Formula; Space group; System; Theory; Remark; Result
Mo(110)/a-SiO2/Mo(110) MIM structure with 1.8 added oxygen atoms per nm²; -; "Mo atom (bonded to 14 Mo at 2.72 to 3.20 Å; 4.4 Å into the electrode from the electrode's outer plane) in a stack"; r2SCAN; "one small model of the interface; the stack has a lower, rebuilt form"; Bader charge on Mo in the ground state -0.01 e
Mo(110) with half a monolayer of O adsorbed at three-fold hollows in a (2×1) pattern; -; "surface Mo atom (bonded to 2 O and 10 Mo, and to N of the adsorbate; 1.0 Å below the adsorbate-free surface's top heavy atom) beside reacted ZrCp(NMe2)3 (split into C9H17N2Zr (on Mo and O) and C2H6N (on Mo)), adsorption density 0.89 nm⁻²"; r2SCAN on r2SCAN+rVV10 geometries; other products may be lower; "Bader charge on Mo in the ground state 0.81 e; Bader charge of Mo with the core hole (hole charge included) 0.35 e"
Mo on W's site in amorphous W2N; -; mean over sites; r2SCAN; a learned potential made the glass; "Bader charge of Mo 0.33 e; volume assigned to molybdenum by Bader partitioning of the charge density 15.1 Å3; on-site magnetic moment of Mo 0.0 μ_B; minimum interatomic distance to Mo 2.36 Å"
hexagonal Os (osmium); P63/mmc; substitutional Mo; r2SCAN; -; "Bader charge on Mo 0.98 e; atomic magnetic moment of molybdenum 0.0 μ_B; V_rel 1.3 Å3; nearest Mo–Os separation 2.68 Å"
extra Mo atom in amorphous phosphosilicate with eight Si per P; -; q = +2, average of the lowest-energy sites of the cells; r2SCAN; the glass is a bond-switching model; "Bader charge of Mo 1.52 e; total magnetic moment 4 μ_B"
cubic RuTi; Pm-3m; Mo substitutional on Ru; r2SCAN; -; "Bader charge on Mo -0.85 e; atomic magnetic moment of molybdenum 0.0 μ_B; V_rel 2.3 Å3; nearest Mo–Ti separation 2.65 Å; nearest Mo–Ru separation 3.09 Å"
an extra Mo atom in amorphous silicon oxycarbide with 9% C and no H; -; charge 0, mean over cells; r2SCAN; the glass is a bond-switching model; "Bader charge of Mo at the highest-energy point of the migration path 0.69 e; M_tot (migration transition state) 4 μ_B; nearest-neighbour distance of Mo at the migration saddle point 2.17 Å; transition-state strain energy of the glass matrix for migration 3.45 eV"
hexagonal TiB2 (titanium diboride); P6/mmm; interstitial Mo (Mo_i) diffusion; r2SCAN; -; "Bader charge of Mo in the lowest-energy configuration 0.86 e; magnetic moment of the molybdenum atom in the minimum-energy configuration 0.0 μ_B; ground-state relaxation volume 20.8 Å3; d_min(Mo-B) in the lowest-energy configuration 2.32 Å; d_min(Mo-Ti) in the lowest-energy configuration 2.45 Å"
hydroxylated α-cristobalite SiO2(101) (single silanols, 4.9 OH/nm²); -; "Mo atom (in C5MoO5; bonded to 5 C, and to O of the surface) of the adsorbed product of the step Mo(CO)6 → Mo(CO)5* + CO, adsorption density 0.61 nm⁻²"; r2SCAN on r2SCAN+rVV10 geometries; the product may have lower forms; "Bader charge on Mo in the ground state 1.41 e; Bader charge of Mo with the core hole (hole charge included) 1.16 e; Bader electron gain ΔN of the adsorbate in response to core ionization (overestimates the transferred charge) 0.09"
2H-molybdenum(IV) sulfide; -; sulfur divacancy, 2H polytype, experimental lattice constants, charge state 0; r2SCAN; the vacancy's electrons may be shared out unevenly; "net Bader charge of one molybdenum atom located 1.6 Å from the centre of the defect 0.89 e; avg. Bader charge (2 Mo sites, 1.7 Å from defect center) 0.90 e; avg. Bader charge (12 S sites, 3.4 Å from defect center) -0.62 e; net Bader charge of one sulfur atom located 5.0 Å from the centre of the defect -0.62 e"
Mo interstitial in a-SiO2; -; q = +3, average of the lowest-energy sites of the cells; r2SCAN; a learned potential made the glass; "Bader charge of Mo 1.96 e; total magnetic moment 3 μ_B"
one Mo atom on free-standing monolayer h-BN with a single B vacancy, at 4% biaxial tension; -; at the site where it adsorbs; r2SCAN+rVV10; -; "Bader charge of Mo 1.45 e; local magnetic moment on the Mo atom from Hirshfeld partitioning 2.55 μ_B; total magnetic moment 3 μ_B; minimum Mo–N separation 1.95 Å"
one Mo atom on free-standing graphene with a divacancy whose 4 rim atoms are each terminated by one H; -; at the site where it adsorbs; r2SCAN+rVV10; -; "Bader charge of Mo 0.38 e; local magnetic moment on the Mo atom from Hirshfeld partitioning 5.09 μ_B; total magnetic moment 6 μ_B; minimum Mo–C separation 2.30 Å"
one Mo atom adsorbed on 2% biaxially tensile-strained free-standing pristine monolayer 1H-WSe2; -; at the site where it adsorbs; r2SCAN+rVV10; -; "Bader charge of Mo 0.36 e; local magnetic moment on the Mo atom from Hirshfeld partitioning 4.94 μ_B; total magnetic moment 6 μ_B; minimum Mo–Se separation 2.81 Å"
clean NiSi(010) surface (indexed in Pnma with b as the shortest axis); -; "Mo atom (in Cl4Mo; bonded to 4 Cl, and to Si of the surface) of reacted MoCl5 (split into Cl4Mo (on Ni and Si) and Cl (on Si)), adsorption density 0.89 nm⁻²"; r2SCAN on r2SCAN+rVV10 geometries; "the thin slab distorts; the surface is metastable, as it has a lower form; other products may be lower"; "Bader charge on Mo in the ground state 1.08 e; Bader charge of Mo with the core hole (hole charge included) 0.75 e; ground-state local spin moment of Mo 2.33 μ_B; Mo local magnetic moment (spin part, with core hole) 1.73 μ_B; Bader electron gain ΔN of the adsorbate in response to core ionization (overestimates the transferred charge) 1.16"
bare Cu(111); -; "Mo atom (in Cl4Mo; bonded to 4 Cl, and to 3 Cu of the surface) of the adsorbed product of the step MoCl5 → MoCl4* + Cl*, coverage 1.14 per nm²"; r2SCAN on r2SCAN+rVV10 geometries; the product may have lower forms; "Bader charge on Mo in the ground state 1.27 e; Bader charge of Mo with the core hole (hole charge included) 1.03 e; ground-state local spin moment of Mo 2.49 μ_B; Mo local magnetic moment (spin part, with core hole) 2.30 μ_B; Bader electron gain ΔN of the adsorbate in response to core ionization (overestimates the transferred charge) 1.04"
amorphous Ta2N with one Ta atom replaced by Mo; -; sample mean, one value per site; r2SCAN; a learned potential made the glass; "Bader charge of Mo 0.57 e; volume assigned to molybdenum by Bader partitioning of the charge density 15.4 Å3; on-site magnetic moment of Mo 0.0 μ_B; minimum interatomic distance to Mo 2.08 Å"
hydroxylated hexagonal La2O3(0001) surface at a coverage of 10.0 OH nm⁻²; -; "Mo atom (in ClMoO2; bonded to 2 O and Cl, and to 2 O of the surface) of the adsorbed product of the step O-H* + MoO2Cl2 → O-MoO2Cl* + HCl, adsorption density 0.83 nm⁻²"; r2SCAN on r2SCAN+rVV10 geometries; "one of several forms of this termination; the surface is metastable, as it has a lower form; the product may have lower forms; a little less sure, as it converged slowly"; "Bader charge of Mo with the core hole (hole charge included) 2.28 e; Bader electron gain ΔN of the adsorbate in response to core ionization (overestimates the transferred charge) 0.59"